shorted metal-ferroelectric-metal structure of Pca2_1 Hf₀.₅Zr₀.₅O₂(001) with O-terminated IrO₂(100) as top and bottom electrodes, 8 cation planes thick, ordered alloy, rutile IrO2 strained to fit the film, abrupt single-domain model, polarization counted from cubic fluorite, with 1 O removed for each outermost cation at its top interface, polarized away from the top interface by PBEsol with a finer k-mesh on r2SCAN+rVV10 geometries (remark: the same calculation in HSE06 missed its lab check; an electrode reconstructed) => electron injection barrier at the electrode from which the polarization points away 2.03 eV, E_C − E_F at the interface that the polarisation points towards 1.15 eV, hole barrier height for polarization directed away from the interface 1.98 eV, hole injection barrier at the electrode to which the polarization points 2.86 eV
Co (Fm3̄m, #225), free-standing [111] NW (diameter 0.47 nm), periodic cell of 10 atoms, current parallel to the wire, at 300 K by RPBE on rescaled PBEsol geometries (remark: not checked against measurements; partly reconstructed from the ideal cut; a lower magnetic state may have been missed) => G_ball 2.70 G₀, Sharvin conductance per unit area 1.15 ×10¹⁵ S/m², ballistic G/A as a fraction of the bulk value 0.738, bulk-normalized conductivity (CRTA, same τ as bulk) 0.966, ratio of majority-spin to total ballistic conductance 56 %
hydroxylated m-ZrO₂(1̄11) surface bearing 2.3 terminal and 2.3 bridging OH plus 2.3 H₂O per nm², reaction O-H* + ZnEt2 → O-ZnEt* + C2H6 (first ligand exchange), cell cross-section 1.33 nm² parallel to the surface by transition-state theory on rev-vdW-DF2//r2SCAN+rVV10 (remark: r2SCAN+rVV10 missed its lab check on barriers; other bonds change too) => log₁₀ of the first-order rate constant for reaction from the adsorbed state, in s⁻¹, at 100 °C 8.1, log₁₀ of the first-order rate constant for reaction from the adsorbed state, in s⁻¹, at 200 °C 9.2, log₁₀ of the first-order rate constant for reaction from the adsorbed state, in s⁻¹, at 300 °C 9.9, log₁₀ of the first-order rate constant for reaction from the adsorbed state, in s⁻¹, at 400 °C 10.4
Ni₂Si (nickel silicide) (Pnma, #62), free-standing [010] NW (diameter 1.05 nm), 30 atoms per unit cell, composition Ni₂₀Si₁₀ by r²SCAN (remark: this method missed its lab check on elements' work functions; magnetic here, unlike the bulk, perhaps spuriously) => electron work function 4.65 eV
the second transition state in the aqueous cleavage of the Si-Si bond of Si(OH)3-SiH(SiH3)2 (a cluster model of silicon) by HF2⁻, 3 further explicit waters, etchant at 1 mol/L, associative path; at this point: Si-Si breaks by B3LYP-D4/C-PCM => interatomic distance r(Si-Si) for the bond to the departing group 2.989 Å, imag. freq. (abs. value) 106 cm-1
amorphous Ga-Zn oxide (Ga:Zn = 1:2), Zn atom (neighbours O at 1.90, 1.95, 2.01 and 2.11 Å; nearest metal Zn at 3.18 Å; 3.47 Å from the defect) at interstitial H (charge +1; as a hydroxyl; nearest metals Ga at 2.5 Å, Zn at 2.5 Å, Zn at 2.8 Å, Ga at 3.0 Å and Zn at 3.3 Å) by HSE06 ΔSCF on r2SCAN geometries (remark: not checked against measurements; a learned potential made the glass; includes a lasting rearrangement of the glass; without the cell's charged background, about 0.2 eV higher per unit of positive charge) => ΔE_B(Zn 2p) with respect to the pristine-film Zn average -0.16 eV
the reaction RuOF4* + Zn* → RuOF3* + ZnF* on Ru(0001) precovered with 15.7 Zn per nm², 1.02 nm² cell by harmonic transition-state theory on RPBE//rev-vdW-DF2 (remark: an adsorbed state may be short-lived; the path may rise further; the barrier may be too low, as DFT didn't follow the whole path; a lower minimum lies just before the saddle; only an estimate, as no saddle converged; may be too fast, as any rise to the separated fragments isn't counted) => log10 of the forward rate constant in site⁻¹ s⁻¹ at 200 °C and unit coverages 10.7, log10 of the forward rate constant in site⁻¹ s⁻¹ at 300 °C and unit coverages 10.9, log10 of the forward rate constant in site⁻¹ s⁻¹ at 400 °C and unit coverages 11.1
amorphous In-Ga oxide (In:Ga = 1:2), In atom (with a share of the trapped electrons; neighbours O at 2.10, 2.10 and 2.19 Å; nearest metal Ga at 2.67 Å; 1.67 Å from the defect) at an O vacancy (charge 0; the missing O was bonded to 1 In and 2 Ga; nearest metals In at 1.7 Å, Ga at 1.8 Å, Ga at 2.8 Å, Ga at 3.1 Å and In at 3.3 Å) by r²SCAN (remark: a learned potential made the glass; includes a lasting rearrangement of the glass) => s-electron gain inside the atomic sphere vs. the same atom with no defect 0.15
H-terminated Ge(001)-(2×1) except at the reaction site, reaction SiH3CH3(g) → SiH3* + CH3* (dissociative adsorption; SiH3 goes to the Sn atom and CH3 to the Ge atom) at neighbouring atoms of two dimers in one row (bare Ge and bare Sn), cell cross-section 2.56 nm² parallel to the surface by r2SCAN+rVV10 => zero-point energy correction to the activation energy from the adsorbed state -0.01 eV, change in the transition-state energy on including ZPE, versus separated reactants 0.01 eV, zero-point energy correction to the adsorption energy before reaction 0.02 eV, zero-point vibrational energy (ZPVE) correction to the reaction energy of the product relative to the separated reactants 0.02 eV
Ga-Zn-O in the amorphous phase (Ga:Zn at. ratio 1:1), O atom (neighbours Ga at 1.84 Å (which has 4 O), Ga at 1.89 Å (4 O), Zn at 2.03 Å (4 O)), quenched sample no. 8, free of defects by HSE06 ΔSCF on r2SCAN geometries (remark: not checked against measurements; a learned potential made the glass) => ΔE_B(O 1s) with respect to the pristine-film O average 0.30 eV
wz-ZnO with a cation-site Ca concentration of 16.7%, 0 GPa, one Zn₄₀Ca₈O₄₈ quasirandom supercell, spatially uniform +P to −P switching through P6_3/mmc by r²SCAN (remark: the same calculation in r2SCAN+rVV10 missed its lab check; real films switch at far lower fields) => theoretical intrinsic coercivity from the steepest slope of the polarization-reversal path, forward 14.3 MV/cm, E_c (intrinsic, max. path slope, backward) 15.1 MV/cm
the product complex of the gas-phase reaction Hf(CH3O)(MeCp)2(CH3) + SiH(NH2)3 → HfH(CH3O)(MeCp)(CH3) + Si(NH2)3(cyclo[C(CH3)CHCHCHCH]), singlet; second reactant: a molecular model of a hydride on nitride; surface modeled: silicon nitride by ωB97M-V//ωB97X-D3(BJ) (remark: not checked against measurements) => H(298 K) − ΣH(free reactants, 298 K) 70.9 kJ mol⁻¹
gaseous Ta(NH2)2, name: diamidotantalum by binary-encounter-Bethe (BEB) theory on G0W0 levels//ωB97X-D3(BJ) (remark: not checked against measurements) => rate coefficient for ionization by electron impact (Maxwell–Boltzmann distribution, k_BT_e = 2 eV) 2.4e-15 m³/s, rate coefficient for ionization by electron impact (Maxwell–Boltzmann distribution, k_BT_e = 3 eV) 1e-14 m³/s, rate coefficient for ionization by electron impact (Maxwell–Boltzmann distribution, k_BT_e = 5 eV) 3.8e-14 m³/s, rate coefficient for ionization by electron impact (Maxwell–Boltzmann distribution, k_BT_e = 10 eV) 1.3e-13 m³/s
rutile-type TiO₂ with 1 C substituted for Ti per 16 formula units, stress-free, space group Cm, the ideal rutile cell's axes a ≤ b, single domain at 0 K and fixed strain by r2SCAN+rVV10 with PBEsol's Born charges and ε∞ (remark: this method missed its lab check; functionals disagree over twofold along one direction; the cell is polar, so this may be a frozen ferroelectric's response; undoped rutile TiO2 comes out much too soft) => orientationally averaged static dielectric constant 158, total (electronic + ionic) dielectric constant along a 132, static permittivity ε_b 130, zero-frequency relative permittivity for E ∥ c 211
4H-SiC (P6₃mc, #186), Si-vacancy pair (Si_C–v_C), most stable configuration of each charge state by HSE (remark: not checked against measurements) => thermodynamic transition level ε(+2/+1) relative to the valence band maximum at a hydrostatic volumetric strain of -1.5% 1.232 eV, thermodynamic transition level ε(+2/+1) relative to the valence band maximum at a hydrostatic volumetric strain of +1.5% 1.282 eV, ε(+2/+1) − E_VBM at -2% biaxial (001) strain 1.122 eV, defect level E(+2/+1) − E_v in the most stable orientation, uniaxially stressed along [100] to -1% strain 1.149 eV, defect level E(+2/+1) − E_v in the most stable orientation, uniaxially stressed along [100] to +1% strain 1.212 eV
Ga₇AlAs₈ (gallium aluminum arsenide) (F4̄3m, #216), Ga-site Ni (Ni_Ga), ordered compound, not a random alloy, Wyckoff site 4a, 4 × As at d_avg = 2.46 Å by HSE (remark: spin-orbit coupling matters here, and is left out; less sure for a partly filled d or f shell; a charge may not be stable; this method missed its lab check) => transition level ε(−1/−2) measured from the VBM 1.29 eV, transition level ε(−1/−2) measured down from the CBM 0.19 eV